Computed values

Formula; System; Method; Remark; Intrinsic-atomic-orbital (IAO) charge of Ge (ground state) [e]
Si₀.₅Ge₀.₅ biaxially strained to match the underlying Si(001) substrate; "Ge atom (bonded to 1 Si at 2.40 Å and 2 Ge at 2.46 to 2.51 Å; 3.5 Å from the defect's centre; 3.2 Å into the Si0.5Ge0.5 from the interface) at a Ge vacancy (charge -2; 0.7 Å into the Si0.5Ge0.5 from the interface) in a stack"; hybrid DFT (HSE06); one small model of the interface; -0.15